First-principles data

Task: estimate the r2SCAN result for ZnSe (F-43m) with a substitutional antimony concentration of 1.4×10²¹ cm⁻³ (6.25% of the selenium sublattice) (periodic array of neutral dopants, at the undoped r2SCAN lattice, site symmetry -43m) (remark: not checked against measurements).
Answer: average bond length around Sb 2.547 Å, off-site displacement of the antimony atom 0.00 Å and mean NN distance d$_{NN}$ of the replaced atom (undoped host) 2.454 Å